DFT results

## a-SiO2 (4.1 OH/nm²), bis(cyclopentadienyl)ruthenium adsorbed on a full inhibitor layer of butylphosphonic acid (bound by BuPO3H2 + OH* → PC4H10O3* + H2O; 3.4 per nm²), less one molecule per cell,, 1.45 nm² cell
ωB97M-V//r2SCAN+rVV10 results
remark: not checked against measurements; one patch of a glass that a learned potential made; the slab has a lower form
molecular adsorption energy (negative if bound): -1.05 eV

## a-HfO2 (6.7 OH/nm²), HfI4 adsorbed on a full inhibitor layer of butanethiol (bound by BuSH + OH* → C4H9S* + H2O; 3.3 per nm²), less one molecule per cell,, 1.19 nm² cell
optB88-vdW//r2SCAN+rVV10 results
remark: not checked against measurements; one patch of a glass that a learned potential made
molecular adsorption energy (negative if bound): -1.59 eV

## clean Cu(111), pinacolborane adsorbed, 0.88 nm² cell
rev-vdW-DF2//r2SCAN+rVV10 results
remark: this method missed its lab check on desorption
molecular adsorption energy (negative if bound): -0.47 eV

## clean W(110), tricarbonyl(trimethylenemethane)ruthenium adsorbed on a full inhibitor layer of 3-hexyne (bound by hexyne → C6H9* + ½ H2; 3.4 per nm²), less one molecule per cell,, 1.48 nm² cell
r2SCAN+rVV10 results
remark: not checked against measurements
molecular adsorption energy (negative if bound): -1.06 eV

## bare TiN(100), SiH2I2 adsorbed on a full inhibitor layer of butanethiol (bound by BuSH → C4H9S* + ½ H2; 5.6 per nm²), less one molecule per cell,, 1.78 nm² cell
optB88-vdW//r2SCAN+rVV10 results
remark: not checked against measurements; the reference layer relaxed to a lower form
molecular adsorption energy (negative if bound): -0.55 eV

## Ru(0001) precovered with one monolayer of H in threefold fcc hollows, H2 adsorbed, 1.01 nm² cell
rev-vdW-DF2//r2SCAN+rVV10 results
remark: not checked against measurements
molecular adsorption energy (negative if bound): -0.04 eV

## a-Si3N4 with 4.3 NH2/nm² and 4.3 NH/nm², tetrakis(dimethylamido)hafnium adsorbed on a full inhibitor layer of butanal (bound by butanal → C4H8O*; 0.9 per nm²), 1.16 nm² cell
rev-vdW-DF2//r2SCAN+rVV10 results
remark: not checked against measurements; one patch of a glass that a learned potential made; the slab has a lower form
molecular adsorption energy (negative if bound): -0.85 eV

## a-Al2O3 (7.2 OH/nm²), HfCl4 adsorbed on a full inhibitor layer of butylphosphonic acid (bound by BuPO3H2 + OH* → PC4H10O3* + H2O; 5.4 per nm²), less one molecule per cell,, 1.11 nm² cell
HSE06-D3(BJ)//r2SCAN+rVV10 results
remark: not checked against measurements; it binds more strongly between the inhibitors; one patch of a glass that a learned potential made; the reference layer relaxed to a lower form; the slab has a lower form
molecular adsorption energy (negative if bound): -0.85 eV

## bare Mo(110), MoCl5 adsorbed on a full inhibitor layer of diethyl sulfide (bound by Et2S → C2H5S* + C2H5*; 2.6 per nm²), 1.54 nm² cell
r2SCAN+rVV10 results
remark: not checked against measurements; the inhibitors move aside, over an unknown barrier
molecular adsorption energy (negative if bound): -4.88 eV